{"formula": "WMoS3Se", "sg": "P3m1", "case": "Re substituting for Mo, 1 in 4", "xc": "r²SCAN+D3(BJ)", "substitution energy [eV]": 1.96}
{"formula": "wurtzite cadmium monosulfide", "sg": "P63mc", "case": "Br substitutional on S, (0001)-oriented, in-plane biaxial strain of +0.75%, 1 of 18 sites doped", "xc": "r²SCAN+D4", "remark": "doubtful: it includes the strain energy of another functional's geometry", "substitution energy [eV]": 0.94}
{"formula": "orthorhombic Cu1 K1 S4 Y2", "sg": "Cmcm", "case": "Pb substitutional on Cu, 1 out of 4", "xc": "MACE-MPA-0 (machine-learned potential)", "substitution energy [eV]": 2.95}
{"formula": "hexagonal Mn1 Ni1 P1", "sg": "P-62m", "case": "As substitutional on P (next to 6 Mn and 3 Ni), 1 out of 9", "xc": "PBE", "remark": "doubtful: it includes the strain energy of another functional's geometry", "substitution energy [eV]": 1.00}
{"formula": "tetragonal Al1 Ga1 N3 Sc1", "sg": "I4mm", "case": "Zn substitutional on Ga, 1 out of 5", "xc": "LDA", "remark": "doubtful: it includes the strain energy of another functional's geometry", "substitution energy [eV]": 1.37}
{"formula": "hexagonal S1 Se1 W1", "sg": "P-6m2", "case": "Bi substitutional on W (next to 6 S), 1 out of 8", "xc": "PBE+D3(BJ)", "substitution energy [eV]": 5.26}
{"formula": "trigonal Hf1 Se2 Te2 Ti1", "sg": "P3m1", "case": "P substitutional on Te (next to 3 Ti), 1 out of 8", "xc": "MACE-MPA-0 (machine-learned potential)", "remark": "doubtful: it includes the strain energy of another functional's geometry", "substitution energy [eV]": 0.92}
{"formula": "M'-yttrium orthotantalate", "case": "Cl substitutional on O (4-fold site), 1 out of 16", "xc": "PBE", "substitution energy [eV]": 5.16}
{"formula": "delta′-Ti2N", "sg": "I41/amd", "case": "Cl substituting for N, 1 in 10", "xc": "PBEsol", "substitution energy [eV]": 4.19}
{"formula": "InHF2", "sg": "P4/mmm", "case": "Sn substituting for In, 1 in 8", "xc": "r2SCAN", "remark": "doubtful: it includes the strain energy of another functional's geometry", "substitution energy [eV]": 0.82}
{"formula": "trigonal Cd2 Hg4 S3 Te3", "sg": "P3m1", "case": "Se substitutional on S (next to 3 Cd and 1 Hg), 1 out of 9", "xc": "MACE-MPA-0 (machine-learned potential)", "substitution energy [eV]": -0.17}
{"formula": "orthorhombic Mg2 Mn2 N1", "sg": "Cmmm", "case": "Cu substitutional on Mn (12-fold site), 1 out of 12", "xc": "PBE", "substitution energy [eV]": -1.18}
{"formula": "4H-stannic sulfide", "case": "Cl substitutional on S (site 2 of 2), 1 out of 16", "xc": "PBE+D3(BJ)", "substitution energy [eV]": -0.24}
{"formula": "tetragonal Mo2 W1", "sg": "I4/mmm", "case": "Nb substitutional on W, 1 out of 9", "xc": "MACE-MPA-0 (machine-learned potential)", "substitution energy [eV]": -0.50}
{"formula": "hexagonal Mo1 Se4 Ta1", "sg": "P-6m2", "case": "W substitutional on Mo, 1 out of 4", "xc": "rev-vdW-DF2", "substitution energy [eV]": 0.38}
{"formula": "rhombohedral Ge1 Mg2 O6 Ti1", "sg": "R3", "case": "Al substitutional on Ti, 1 out of 4", "xc": "PBEsol", "substitution energy [eV]": 2.88}